Compound & Case & Theory & Remark & Desorption energy (E$_{des}$) of the etch product [eV] \\
\hline
chlorinated monoclinic HfO2(-111), with 9.2 Cl per nm² & reaction Hf(HCOO)* + 3 Cl* → Hf vacancy + HfCl3(HCOO)(g) at a top Hf atom (originally bonded to 4 O and 3 Cl), 1.31 nm² cell & RPBE//r²SCAN+rVV10 & not checked against measurements; a state may be metastable; includes the strain of a crowded layer; may include a rearrangement of the surface & -0.07 \\
AlF$_3$ (amorphous) & reaction Al(hfac)3* → Al vacancy + Al(hfac)3(g) at a top Al atom (originally bonded to 5 F), 1.39 nm² cell & RPBE//r²SCAN+rVV10 & not checked against measurements; a state may be metastable; crowded by its periodic images; one site of one small amorphous model & -0.76 \\
fluorinated α-Al2O3(0001), with 15.3 F per nm² & reaction Al(NMe2)2* + F* → Al vacancy + AlF(NMe2)2(g) at a top Al atom (originally bonded to 3 O and 3 F), 1.37 nm² cell & r²SCAN+rVV10 & not checked against measurements; a state may be metastable & 2.17 \\
(100)-oriented β-ZrF$_4$ surface & reaction Zr(HCOO)2* + 2 F* → Zr vacancy + ZrF2(HCOO)2(g) at a top Zr atom (originally bonded to 6 F), 1.54 nm² cell & ωB97M-V//r²SCAN+rVV10 & not checked against measurements & 4.47 \\
GaF3(01-12) at its fivefold site & reaction Ga(HCOO)2* + F* → Ga vacancy + GaF(HCOO)2(g) at a top Ga atom (originally bonded to 5 F), 2.01 nm² cell & r²SCAN+rVV10 & not checked against measurements; a state may be metastable & 5.67 \\
clean bixbyite In$_2$O$_3$(111) & reaction In(SCH3)3* + 3 H* (on O) → In vacancy holding 3 H + In(SCH3)3(g) at a top In atom (originally bonded to 5 O), 1.78 nm² cell & r²SCAN+rVV10 & not checked against measurements; a state may be metastable & 3.43 \\
β-ZrF$_4$(100) carrying one extra ZrF$_4$ formula unit & reaction Zr(C2H5)* + 3 F* → ZrF3(C2H5)(g) at the added Zr atom (originally bonded to 6 F), 1.54 nm² cell & r²SCAN+rVV10 & not checked against measurements & 2.39 \\
fluorinated monoclinic ZrO2(-111), with 18.0 F per nm² & reaction Zr(NMe2)4* → Zr vacancy + Zr(NMe2)4(g) at a top Zr atom (originally bonded to already come out onto the surface, 6.4 Å from its site, and has 6 F), in a rebuilt form of the surface, 1.33 nm² cell & ωB97M-V//r²SCAN+rVV10 & not checked against measurements; a state may be metastable; includes a rearrangement of the surface; the surface has many rebuilt forms, and lower ones may exist; the surface is metastable, as it has a lower form & 3.67 \\